* Sr4Fe3CrO8 (space group P4/mmm): r²SCAN maximum magnetic moment on an individual atom 3.34 μB, magnetization 0.00 T, abs((N_↑ − N_↓)/(N_↑ + N_↓)) at E$_{F}$ 97 %, energy advantage of parallel spin alignment over the best alternative arrangement -104 meV per magnetic atom
* CeZr$_{2}$Si$_{2}$H (space group No. 123): GGA-PBE maximum magnetic moment on an individual atom 0.57 μB, magnetization 0.00 T, abs((N_↑ − N_↓)/(N_↑ + N_↓)) at E$_{F}$ 0.0 %, energy advantage of parallel spin alignment over the best alternative arrangement -1 meV per magnetic atom
* Mn2CrF6 (space group P21): r2SCAN+rVV10 maximum magnetic moment on an individual atom 4.19 μB, magnetization 0.00 T, energy advantage of parallel spin alignment over the best alternative arrangement -21 meV per magnetic atom
* CaCoNi$_{4}$ (space group No. 191): r²SCAN maximum magnetic moment on an individual atom 1.98 μB, magnetization 0.55 T, abs((N_↑ − N_↓)/(N_↑ + N_↓)) at E$_{F}$ 65 %, energy advantage of parallel spin alignment over the best alternative arrangement 18 meV per magnetic atom
* Na$_{3}$VCl$_{6}$ (space group No. 14): r2SCAN+U (remark: the magnetic order is undecided) maximum magnetic moment on an individual atom 1.76 μB, magnetization 0.10 T, energy advantage of parallel spin alignment over the best alternative arrangement 0.0 meV per magnetic atom
* CoPd$_{2}$Se$_{2}$ (space group No. 72): r²SCAN maximum magnetic moment on an individual atom 1.02 μB, magnetization 0.00 T, abs((N_↑ − N_↓)/(N_↑ + N_↓)) at E$_{F}$ 0.0 %, energy advantage of parallel spin alignment over the best alternative arrangement -17 meV per magnetic atom
* LiNiRuF$_{6}$ (space group No. 146): r2SCAN+rVV10 maximum magnetic moment on an individual atom 1.69 μB, magnetization 0.35 T, energy advantage of parallel spin alignment over the best alternative arrangement 1 meV per magnetic atom
* EuCN$_{2}$ (space group No. 166): GGA-PBE maximum magnetic moment on an individual atom 6.70 μB, magnetization 1.22 T, abs((N_↑ − N_↓)/(N_↑ + N_↓)) at E$_{F}$ 99 %, energy advantage of parallel spin alignment over the best alternative arrangement 6 meV per magnetic atom